| Crystal | Symmetry | Method | Remark | Enthalpy of formation [eV atom⁻¹] | expt. |
|---|---|---|---|---|---|
| zirconium dodecaboride (ZrB12) | Fm-3m, No. 225 | r2SCAN+rVV10+SOC | - | -0.24 | - |
| AgHg2InS4 | Cm, No. 8 | r2SCAN+D4 | doubtful: it includes the strain energy of another functional's geometry | -0.40 | - |
| BaAu2Pb2 | P21/m, No. 11 | DFT-LDA | doubtful: it includes the strain energy of another functional's geometry | -0.50 | - |
| Pt3AuGa4 | P4/mmm, No. 123 | PET-OMAD-S (machine-learned potential) | doubtful: it relaxed to a cell whose proportions differ from the given one's by over 8% | -0.38 | - |
| Ti3Co2Si3 | Cmcm, No. 63 | DFT (PBEsol) | - | -0.84 | - |
| V5ReFe4 | P4/mmm, No. 123 | r2SCAN meta-GGA | doubtful | -0.12 | - |
| WPd9Au2 | I4/mmm, No. 139 | MACE-MPA-0 (machine-learned potential) | - | -0.10 | - |
| LuFeGe2 | Cmcm | r2SCAN meta-GGA | - | -0.27 | - |
| LiTiZr2O6 | I4/m | DFT (PBEsol) | - | -2.77 | - |
| W2Al3C5 | R-3m, No. 166 | RPA@r2SCAN | - | 0.21 | - |
| TiTe5 | Cmmm, No. 65 | AM05 | doubtful: it includes the strain energy of another functional's geometry | -0.18 | - |
| tungsten carbide (WC) | P4/nmm, No. 129 | RPA@r2SCAN | - | 0.22 | WC (simple hexagonal, P-6m2): formation enthalpy -37.5 kJ/mol (298 K) |
| Ti3Ru2Cu | P-3m1, No. 164 | DFT-LDA | doubtful: it includes the strain energy of another functional's geometry | -0.51 | - |
| TaB12 | Fm-3m | RPA@r2SCAN | - | 0.00 | - |
| Ca2LaAg2In7 | R-3m, No. 166 | SevenNet-0 (machine-learned potential) | - | -0.35 | - |
| Y3In3Se2S4 | P1 | DFT (PBEsol) | - | -1.37 | - |